Computed values

| Crystal | Symmetry | System | Theory | Remark | Result |
|---|---|---|---|---|---|
| gaseous Mo(C6H6)(CO)3⁺ | - | doublet, cation of: (benzene)tricarbonylmolybdenum | ωB97X-D3(BJ) | - | zero-point energy 3.511 eV |
| WN | Pm3̄m | Ruᵢ diffusion | r2SCAN | - | Bader charge of Ru in the lowest-energy configuration 0.93 e; local magnetic moment on Ru in the most stable configuration 0.0 Bohr magnetons; ΔV_rel (ground state) 8.6 Å^3; shortest Ru-N distance in the lowest-energy state 2.09 Å |
| CoSb2 | Pnnm | r2SCAN structure, axes c < a < b | LAK | - | ρ₀λ product along a (constant mean free path approximation) 50.9 ×10⁻¹⁶ Ω m²; ρ₀λ product along b (constant mean free path approximation) 59.9 ×10⁻¹⁶ Ω m²; product of bulk resistivity and electron mean free path for current along c, with constant mean free path 13.2 ×10⁻¹⁶ Ω m²; ρλ product (constant mean free path, from the direction-averaged conductivity) 26.8 ×10⁻¹⁶ Ω m² |
| alpha-Al₂O₃ | R3̄c | V_O-Si_Al, charge 0, spin 1/2, about C1 symmetry, nucleus: O with 1 Si at 1.78 Å and 3 Al at 1.86 to 2.03 Å, 1.78 Å from the atom with the most spin | HSE06 | this charge is never the stable one | ¹⁷O A-tensor eigenvalue of smallest magnitude -33.7 MHz; ¹⁷O HFC principal value A_ii (second largest in magnitude) -33.9 MHz; ¹⁷O HFC principal value A_ii (greatest in magnitude) -46.8 MHz; core contribution to the ¹⁷O Fermi contact term 2.64 MHz |
| gas-phase fragmentation of PI₃⁺ to I⁺ and neutral PI₂ | - | - | ωB97M-V//ωB97X-D3(BJ) | not checked against measurements | energy change on dissociation at 0 K 3.40 eV |
| bare W(110) | - | reaction HfCl4 → HfCl3* + Cl* at a full inhibitor layer of thiophene (bound by thiophene → C4H4S*; 2.7 per nm²), less one molecule per cell,, 1.48 nm² cell | rev-vdW-DF2//r2SCAN+rVV10 | not checked against measurements; an unconfirmed saddle | E_TS − E(separated reactants) -1.60 eV; transition-state energy relative to the adsorbed state 0.71 eV; E_TS(inhibited) − E_TS(uninhibited), each at its best site 1.02 eV |
| amorphous Ta₂O₅ with 4.7 OH/nm² | - | reaction [C4H9O3P]H* + MoCl5 → [C4H9O3P]MoCl4* + HCl at a full inhibitor layer of butylphosphonic acid (bound by BuPO3H2 + OH* → PC4H10O3* + H2O; 4.7 per nm²), 1.27 nm² supercell | optB88-vdW//r2SCAN+rVV10 | not checked against measurements; one patch of a glass that a learned potential made; the slab has a lower form | reaction energy including product desorption, relative to the separated reactants 1.17 eV |
| InGaZnO₄ | P2/m | N_O-F_O, ordered cations, ground-state configuration in each charge state | DD-r2SCAN | its two charges lie on unlike sites or axes; not checked against measurements | trap level E_t − E_v (0/+) 2.21 eV; pressure dependence of the (+1/0) level above E_V, d(E_T − E_V)/dP -22 meV/GPa; pressure coefficient of the (+1/0) transition level relative to the conduction band, as depth below the CBM 45 meV/GPa |
| reaction MoCl₄Br(g) + e⁻ → MoCl₃Br⁻(g) + Cl(g) | - | - | B2GP-PLYP-D3(BJ)//ωB97X-D3(BJ) | not checked against measurements | thermochemical threshold at 0 K -0.62 eV |
| F-43m InP host with tin incorporated at 3.12% of the indium lattice positions (6.1×10²⁰ cm⁻³) | - | ordered neutral dopants, r2SCAN+rVV10 lattice parameters of the pristine host, spin-orbit coupling neglected | LAK on r2SCAN geometries | not checked against measurements; its carriers are neither clearly free nor bound | doped-to-undoped conduction band velocity ratio at the filling level for one electron per dopant, corrected for supercell band folding 0.95; spectral weight of the unfolded conduction band at the level corresponding to one electron per dopant 94 %; contribution of tin orbitals to the conduction band at the hypothetical Fermi surface for one electron per dopant 6.1 %; host CB weight on the substitution site before doping (at E_F for one electron per dopant) 1.9 % |
| tetragonal (P42/nmc) ZrO2 with Sc on 6.25% of the cation sites and compensating vacancies on 1.56% of the O sites | - | stress-free, one quasi-random Zr30Sc2O63 cell | HSE06 on r2SCAN+rVV10 geometries | not checked against measurements | highest occupied energy level vs. that of the polar Pca2_1 polymorph, aligned on the anions -0.15 eV; ΔE_CBM vs polar Pca21 phase (anion alignment) 0.52 eV |
| NiSi | Pnma | unsupported nanowire of diameter 0.57 nm with its axis along [001], made, 12 atoms per unit cell, composition Ni₆Si₆ | r2SCAN | partly reconstructed from the ideal cut; magnetic here, unlike the bulk, perhaps spuriously; functionals differ widely on its moments; its moments gain little, and may vanish with more k-points | largest atomic moment, m_max 0.11 Bohr magnetons; algebraically smallest magnetic moment on any atom (largest moment defined as positive) 0.00 Bohr magnetons; sum of local magnetic moments per 12-atom cell 0.58 Bohr magnetons |
| Si(100)-(2×1), with one OH and one H on each dimer, and every OH on the same side of the row | - | O atom (in C2H4O2; bonded to C, and to Si of the surface) of reacted acetic acid (inserted into a surface Si-Si bond), coverage 0.85 per nm² | PBEsol ΔSCF on r2SCAN+rVV10 geometries | not checked against measurements; other products may be lower | chemical shift ΔE_b of the oxygen 1s binding energy relative to oxygen bonded to carbon in AcOH vapour -2.02 eV |
| interstitial F in amorphous In-Ga-Zn oxide (In:Ga:Zn = 1:3:6) | - | at a site where it rests at charge -1 as a fluoride ion, with F bonded to Ga at 1.99 Å, Zn at 2.18 Å, Fermi level at the conduction band minimum, against ½F2 | DD-PBE0 | a learned potential made the glass; not checked against measurements; one site in one model | formation energy of the defect in the -1 charge state -4.04 eV |
| gaseous GaMe2(OH) | - | name: hydroxodimethylgallium | ωB97M-V//ωB97X-D3(BJ) | - | C 2p character of the vertically ionized orbital 70 %; O 2p character of the vertically ionized orbital 10 %; Ga 4p character of the vertically ionized orbital 7 %; H 1s character of the vertically ionized orbital 5 %; RMS radius of the vertically ionized orbital 2.0 Å |
| wurtzite AlN with Lu on 4.17% of the cation sites | - | stress-free, one quasi-random Al46Lu2N48 cell, uniform polarization reversal through the layered hexagonal structure | LDA | not checked against measurements | energy barrier to polarisation reversal, ΔE_b 182.7 meV per formula unit; E_reversed − E_initial (dopants fixed in place) 0.0 meV per formula unit; P_s = ΔP/2 along the c axis 133.0 μC/cm2 |
| clean Mo(110) | - | F atom (in F3W; bonded to W, and to Mo of the surface; one of 2 alike) of the adsorbed product of the step WF4* → WF3* + F* (earlier: WF6 dissociates at its bond to F, then the fragment gives F to the face), surface concentration Γ = 0.89 nm⁻² | r2SCAN+rVV10 | the product may have lower forms | bond length d(F-W) 1.99 Å; F–Mo(surf) bond length 2.16 Å; height h above the top non-H atom of the adsorbate-free slab 2.2 Å |
| wurtzite Ga0.75Sc0.25N with Y on 4.17% of the cation sites | - | stress-free, one quasi-random Ga34Sc12Y2N48 cell | LDA | not checked against measurements | stiffened longitudinal acoustic velocity along c 7.04 km/s |
| H atom at an interstitial site inside a suspended 2H-MoSe₂ monolayer | - | - | HSE06 | such values missed their lab check | trap level E_t − E_v (0/+) 1.21 eV; trap depth E_c − E_t (0/+) 0.77 eV; Fermi-level position of the +1/0 charge-state transition, with the vacuum level as zero -4.51 eV; trap level E_t − E_v (-/0) 2.00 eV; trap depth E_c − E_t (-/0) -0.02 eV; Fermi-level position of the 0/-1 charge-state transition, with the vacuum level as zero -3.73 eV |
| Al(C₂H₅)Cl₂ on Al-terminated Al₃Ta(110) | - | - | optB88-vdW//rev-vdW-DF2 | the same calculation in rev-vdW-DF2 missed its lab check | chemisorption or physisorption energy (negative if bound) -2.07 eV; E_f (vs. Al(s), CH₄(g), HCl(g), H₂(g)) -3.08 eV |
| Nb on Pt's site in free-standing monolayer 1T-PtSe2 | - | - | HSE06 | a charge is only barely stable; such values missed their lab check | trap level E_t − E_v (-/0) 1.94 eV; trap depth E_c − E_t (-/0) 0.04 eV; Fermi-level position of the 0/-1 charge-state transition, with the vacuum level as zero -4.19 eV |
| gaseous BBr2 | - | name: boron dibromide | ωB97M-V//ωB97X-D3(BJ) | - | adiabatic ionization potential 7.01 eV |
| clean Ru(0001) | - | surface Ru atom (bonded to 9 Ru, and to Ga of the adsorbate; level with the adsorbate-free surface's top heavy atom; one of 3 alike) beside reacted GaMe3 (split into CH3Ga (on Ru) and 2 × CH3 (on Ru)), surface concentration Γ = 0.99 nm⁻² | r2SCAN ΔSCF on r2SCAN+rVV10 geometries | its lab check passed, but had no case like this; other products may be lower | Ru 3d5/2 XPS peak position on a Fermi-referenced binding-energy scale calibrated with one measured line 279.61 eV; Ru 3d5/2 BE shift from the substrate signal -0.38 eV; initial-state contribution to the Ru 3d5/2 core-level shift relative to the substrate peak -0.35 eV; final-state contribution to the Ru 3d5/2 core-level shift relative to the substrate peak -0.03 eV |
| unsupported (0001) slab of corundum-type α-Ga₂O₃ (space group R3̄c) containing 6 cation layers | - | hkl in the 5.0 × 5.0 × 13.4 Å cell setting, 1 H₂O/22 Å² adsorbed on each face | r2SCAN on r2SCAN+rVV10 geometries | the same calculation in r2SCAN+rVV10 missed its lab check | surface energy per unit area (mean of both faces, relative to the crystal and free H2O at 0 K) 0.36 J m⁻²; E_ads per H₂O on the clean slab (negative if exothermic) -1.212 eV |